Calculated properties

rearranged form of α-cristobalite SiO2(101) with NH2, after replacing 0.6 NH2 per nm² by Cl, periodic surface cell, 1.63 nm² in area; r²SCAN+rVV10 (remark: from a provisional projection; the surface is metastable, as it has a lower form); mean ICOHP per Cl-Si bond, added Cl with 1 Si neighbors: -7.83 eV; ICOBI-derived mean bond order of Cl–Si bonds formed by added Cl having 1 Si in the first coordination shell: 0.86
Si0.5Ge0.5(100), with OH on each dimer's Si and H on its Ge, on alternate sides of the row, after replacing 3.3 OH per nm² by Cl, 1.23 nm² cell; r²SCAN+rVV10 (remark: from a provisional projection; one random arrangement of the alloy); mean ICOHP per Cl-Si bond, added Cl with 1 Si neighbors: -7.04 eV; ICOBI-derived mean bond order of Cl–Si bonds formed by added Cl having 1 Si in the first coordination shell: 0.89